{"compound": "HoCr6Ge4", "space_group": "C2, No. 5", "method": "DFT (r2SCAN)", "energy of formation [eV per atom]": -0.20}
{"compound": "Y2PaRu2", "space_group": "Fdd2, No. 43", "method": "DFT (r2SCAN)", "energy of formation [eV per atom]": -0.52}
{"compound": "NaRuO2", "space_group": "C2/m, No. 12", "method": "DFT (r2SCAN)", "energy of formation [eV per atom]": -1.31}
{"compound": "Sr2HfO4", "space_group": "P4_2/ncm, No. 138", "method": "DFT (r2SCAN)", "energy of formation [eV per atom]": -3.45}
{"compound": "NaAsN2", "space_group": "I-42d", "method": "r2SCAN+rVV10", "energy of formation [eV per atom]": -0.16}
{"compound": "BiGeTe2", "space_group": "R-3m", "method": "r2SCAN+rVV10", "energy of formation [eV per atom]": -0.02}
{"compound": "CuAsTe2", "space_group": "Pnma, No. 62", "method": "r2SCAN+rVV10", "energy of formation [eV per atom]": 0.00}
{"compound": "Ge2SeS", "space_group": "Pmc21", "method": "rev-vdW-DF2", "energy of formation [eV per atom]": -0.29}